DFT results

## La₁₁Zn₄In₉ intermetallic [Cmmm, #65]
DFT-r2SCAN results
ΔE_f: -0.56 eV/atom

## cubic sodium chlorate
DFT-r2SCAN results
ΔE_f: -0.73 eV/atom
measured: formation enthalpy = -365.8 kJ/mol (cubic)

## MoTe4Br [P-1]
r2SCAN+rVV10 results
ΔE_f: -0.28 eV/atom

## Sr₂Cu₃ZnSn₄ intermetallic [P4̄m2, #115]
DFT-r2SCAN results
ΔE_f: -0.37 eV/atom

## La₂Pd₉Sn₄ intermetallic [P3̄m1, #164]
DFT-r2SCAN results
ΔE_f: -0.65 eV/atom

## Ca₄Zn₃In intermetallic [I4/mmm, #139]
DFT-r2SCAN results
ΔE_f: -0.32 eV/atom

## cesium thulium manganese chloride (CsTmMnCl₆) [P312, #149]
r2SCAN+U+rVV10 results
ΔE_f: -2.24 eV/atom

## Fr2LiPuI6 [Fm-3m]
r2SCAN+rVV10 results
ΔE_f: -1.57 eV/atom

## Ti5Ta2Al2 [C2/m]
DFT-r2SCAN results
ΔE_f: -0.17 eV/atom

## Nb₆FeAl₂ intermetallic [P6̄2m, #189]
DFT-r2SCAN results
ΔE_f: -0.14 eV/atom

## MgSbO₂Br [P2₁/m, #11]
r2SCAN+rVV10 results
ΔE_f: -1.87 eV/atom

## Cu₂(SeO₃)₂·H₂O [P2₁/c, #14]
DFT-r2SCAN results
ΔE_f: -0.85 eV/atom